Calculated properties

r²SCAN predicts that the (Li$_\text{i}$–Vac$_\text{Si}$) defect complex in Si (net spin moment: 3 μB for charge 0, 2 μB for charge -1) (remark: the spin is unsure; such barriers missed their lab check, and real ones can be far lower) has a Marcus capture barrier (electron capture at charge 0) of 0.07 eV and a Marcus capture barrier (hole capture at charge -1) of 0.35 eV. r2SCAN+rVV10 with PBEsol's Born charges and ε∞ predicts that the rutile polymorph of TiO$_{2}$ ((110) film strained 50% of the way to the lattice of WO2, space group Imma, the ideal rutile cell's axes a ≤ b, single domain at 0 K and fixed strain) (remark: this method missed its lab check; undoped rutile TiO2 comes out much too soft) has a lowest principal static permittivity of 78.4, a middle principal static permittivity of 93.4 and a highest principal static permittivity of 145.